Computed values

| formula | space group | system | functional | remark | substitution energy [eV] |
|---|---|---|---|---|---|
| Al5W | P6_322 | Li-on-W substitution, 1 in 8 | GGA-PBEsol | doubtful | 1.48 |
| Ir3TiCa2 | P6_3/mmc | Ta-on-Ti substitution, 1 in 6 | LDA | doubtful: it includes the strain energy of another functional's geometry | 0.39 |
| WLiF6 | Fm-3m | O-on-F substitution, 1 in 24 | r²SCAN | doubtful: it includes the strain energy of another functional's geometry | -0.43 |
| TaZr5Sb2 | C2/c | P-on-Sb substitution, 1 in 8 | PET-OMat-S (machine-learned potential) | - | -0.56 |
| NbSe2 | P6_3/mmc | P-on-Se substitution (site 2 of 2), 1 in 32 | BEEF-vdW | doubtful: it includes the strain energy of another functional's geometry | 1.21 |
| beta-MoGe2 | - | Si-on-Ge substitution, 1 in 18 | r²SCAN | - | -0.43 |
| Mo4TaS6Se4 | Cm | I-on-Se substitution (site 2 of 4), 1 in 8 | rVV10 | - | 0.41 |
| Pt2ZrS2Te4 | P3m1 | P-on-S substitution (site 2 of 2), 1 in 8 | r2SCAN+rVV10 | - | 0.12 |